Calculated properties

With PBEsol, we obtain for Nb2MnFeIr2Al2 (P-4m2) a ρ of 10.97 g/cc, an average nearest-neighbor distance ⟨dNN⟩ of 2.622 Å, a cell length a of 4.281 Å, a unit cell dimension c of 6.072 Å and a ⟨dNN⟩ (Nb site, 8-fold coordination) of 2.624 Å.
With r2SCAN, we obtain for Zr3CP (Cmcm) a ρ of 6.313 g/cc, an average nearest-neighbor distance ⟨dNN⟩ of 2.376 Å, a cell length a of 3.478 Å, a unit cell dimension b of 11.05 Å, a unit cell dimension c of 8.672 Å and a ⟨dNN⟩ (Zr site, 2-fold coordination) of 2.314 Å.